the transition state of the oxygen-transfer reaction Rh(CH2CHCH2)(CO)2 + N2O → RhO(CH2CHCH2)(CO)2 + N2 in the gas phase (via the spin-singlet route) was studied in ωB97X-D3(BJ), where its abs(ν_imag) equals 684 cm^-1 and its sum of Hirshfeld charges on the atoms of the first reactant equals 0.23 e. the transition state for the gas-phase protolysis reaction Sn(CH3)4 + HCOOH → Sn(HCOO)(CH3)3 + CH4 (via the spin-singlet route) was studied in ωB97X-D3(BJ), where its abs(ν_imag) equals 1181 cm^-1 and its sum of Hirshfeld charges on the atoms of the first reactant equals 0.22 e.